{"formula": "bare Co(0001) slab", "case": "Cl atom (bonded to W, and to 2 Co of the surface; one of 3 alike) of intact adsorbed WCl5, at a coverage of 1.19/nm²", "xc": "r²SCAN+rVV10", "chlorine–tungsten bond length [Å]": 2.52, "min. Cl-Co bond length (to surface) [Å]": 2.35, "maximum bond length r_max(Cl–Co_surf) [Å]": 2.45, "height h above the top non-H atom of the adsorbate-free slab [Å]": 2.1}